First-principles data

- W3Al5 (P4/mmm, no. 123): GGA-PBE electronic DOS in a window of about ±0.2 eV centered on the Fermi energy 0.601 states/eV per atom
- MnFe3PdNi3 (P4mm), +1% uniaxial strain along [110]: GGA-PBE (remark: doubtful) electronic DOS in a window of about ±0.2 eV centered on the Fermi energy 0.769 states/eV per atom, spin polarisation in the vicinity of the Fermi level -53.57 %, maximum site-projected spin moment 3.489 μ_B, strain energy per atom 0.471 meV/atom